{"formula": "Ru", "sg": "P63/mmc, hexagonal", "case": "ordered As-for-Ru substitution (1 per 16 Ru sites), electrically neutral P-6m2 cell of Ru15As, tensile test along [0001], fully relaxed apart from the imposed strain", "xc": "RPBE", "true tensile stress at 1% strain [GPa]": 4.12, "true tensile stress at 2.5% strain [GPa]": 9.87, "true tensile stress at 5% strain [GPa]": 18.2, "true tensile stress at 7.5% strain [GPa]": 25.0, "true tensile stress at 10% strain [GPa]": 29.1, "true tensile stress at 11.2% strain [GPa]": 29.9}
{"formula": "zinc-blende AlAs", "case": "Ti_{Al} defect, total magnetization (μB): 0 for q = +1, 1 for q = 0", "xc": "HISS", "remark": "such values missed their lab check", "PL FWHM (0 K, electron capture, initial charge +1) [eV]": 0.19, "photoluminescence linewidth at 0 K for recombination of a valence-band hole with the defect in charge state 0 [eV]": 0.18}